Simulation summary

AM05 gives trigonal LaSc<sub>2</sub>Al<sub>3</sub>N<sub>6</sub> (lanthanum scandium aluminum nitride) [P3m1] (keeping the YSc<sub>2</sub>Al<sub>3</sub>N<sub>6</sub> lattice) a density of states within about 0.4 eV of the Fermi level of 0.185 states/eV per atom.
DFT (PBEsol) gives tetragonal Sn<sub>4</sub>Pb intermetallic [I4/m] a volume of 27.2 Å³/atom.
r2SCAN meta-GGA predicts that InAl3P3As [P3m1] (on the lattice of GaAl3P3As) has a lowest optical phonon at the zone centre (negative if imaginary) of 53.33 cm⁻¹, a mean electronic relative permittivity of 7.905, a long-wavelength refractive index (mean over directions) of 2.812 and a birefringence (extraordinary less ordinary index) of 0.083.
DFT (PBEsol) predicts that trigonal CsRbSF<sub>6</sub> [P3m1] has a calculated band gap of 3.96 eV.